Formula	Case	Theory	Remark	Result
Ru–F bond scission in RuF* to give Ru* and F* on B-modified Ru(0001) (23.6 B adatoms per nm²)	1.02 nm² cell	rev-vdW-DF2	this method missed its lab check on clean surfaces' barriers; the layer has a lower arrangement that the search missed; the search may have missed a lower arrangement of the layer; only an estimate, as no saddle converged; the top lies below the separated reactants or products	intrinsic activation energy of the surface step, from the adsorbed reactant -0.01 eV; coverage-induced shift of the transition-state energy from its clean-surface value, both relative to the gas phase -2.30 eV
OH_ads → H_ads + O_ads on the (110) surface of molybdenum	-	RPBE//rev-vdW-DF2	-	intrinsic activation energy of the surface step, from the adsorbed reactant 0.64 eV
decomposition of surface-bound HCOO to surface-bound CO2 and hydrogen adatom on Ir(111)	-	rev-vdW-DF2	this method missed its lab check	intrinsic activation energy of the surface step, from the adsorbed reactant 1.14 eV